Computed values

Compound & Symmetry & System & Theory & Calculated bandgap [eV] \\
\hline
Ti$_3$CN$_2$(100) & P4/nmm, tetragonal & 4.5 Å thick & HSE06 & 0.00 \\
Ni2H & P-3m1 & (10-10) surface, 10.9 Å film & HSE06 & 0.00 \\
MgNbCo$_2$(110) & Fm$\bar{3}$m, cubic & 4.2 Å thick & HSE06 & 0.00 \\
SnGeSSe(100) & Pmmn, orthorhombic & 9.9 Å thick & PBEsol & 0.00 \\